formula; system; functional; remark; result
a-InGaZnO4 (low density, 5.24 g/cc); O atom (bonded to 1 In and 2 Ga at 1.84 to 2.11 Å) (the higher in coupling of 2 such), defect-free, melt-quenched sample 1; HSE06 on r2SCAN geometries; "such values missed their lab check; a learned potential made the glass"; quadrupole coupling C_Q of ¹⁷O 5.31 MHz
non-crystalline Ga2O3; "O atom (bonded to 3 Ga; 2.31 Å from the defect) at interstitial H (charge -1; as H on metal; nearest metals Ga at 1.6 Å, Ga at 1.9 Å, Ga at 2.8 Å, Ga at 2.9 Å and Ga at 2.9 Å)"; r²SCAN; "such values missed their lab check; a learned potential made the glass; usually not the lowest form at this charge"; "quadrupole coupling C_Q of ¹⁷O 4.60 MHz; field-gradient asymmetry η 0.29"
amorphous In-Ga-Zn-O (In:Ga:Zn = 1:3:6); "O atom (bonded to 1 In, 1 Ga and 1 Zn; 3.29 Å from the defect) at an O vacancy (charge 0; the missing O was bonded to 1 In, 2 Ga and 1 Zn; nearest metals Ga at 1.7 Å, Ga at 1.7 Å, Zn at 1.8 Å, In at 2.7 Å and Ga at 3.2 Å)"; r²SCAN; "such values missed their lab check; a learned potential made the glass"; "quadrupole coupling C_Q of ¹⁷O 5.88 MHz; field-gradient asymmetry η 0.37"
amorphous In-Ga-Zn-O (In:Ga:Zn = 1:1:2); "O atom (bonded to 1 In, 1 Ga and 2 Zn; 3.71 Å from the defect) at interstitial H (charge -1; as H on metal; nearest metals Zn at 1.7 Å, Zn at 1.7 Å, Zn at 2.7 Å, In at 2.9 Å and Zn at 3.0 Å)"; LAK on r2SCAN geometries; "such values missed their lab check; a learned potential made the glass; usually not the lowest form at this charge"; quadrupole coupling C_Q of ¹⁷O -2.13 MHz
amorphous In-Ga-Zn-O (In:Ga:Zn = 3:1:2); "O atom (bonded to 3 In and 1 Zn; 3.11 Å from the defect) at an O vacancy holding one H (charge -1; as H on metal; the missing O was bonded to 2 In and 2 Zn; nearest metals In at 1.3 Å, In at 1.7 Å, In at 2.8 Å, Zn at 3.8 Å and Ga at 3.8 Å)"; LAK on r2SCAN geometries; "such values missed their lab check; a learned potential made the glass; metals trap two of the electrons, and in HSE06 such forms are almost never as stable as charge +1; the sign means little, as η is near 1"; quadrupole coupling C_Q of ¹⁷O 1.71 MHz
amorphous In-Ga-Zn oxide (In:Ga:Zn = 2:1:1); "O atom (bonded to 3 In and 1 Zn; 3.55 Å from the defect) at interstitial H (charge -1; as H on metal; nearest metals In at 1.8 Å, Ga at 2.6 Å, Zn at 2.7 Å, Zn at 2.7 Å and In at 2.7 Å)"; LAK on r2SCAN geometries; "such values missed their lab check; a learned potential made the glass; usually not the lowest form at this charge; includes a lasting rearrangement of the glass"; quadrupole coupling C_Q of ¹⁷O 1.53 MHz
amorphous In-Ga-Zn-O (In:Ga:Zn = 2:2:1); "O atom (bonded to 1 In and 2 Ga; 2.90 Å from the defect) at interstitial H (charge +1; as a hydroxyl; nearest metals Ga at 2.4 Å, Zn at 2.6 Å, In at 2.7 Å, Ga at 2.8 Å and In at 2.9 Å)"; r²SCAN; "such values missed their lab check; a learned potential made the glass"; "quadrupole coupling C_Q of ¹⁷O 5.30 MHz; field-gradient asymmetry η 0.35"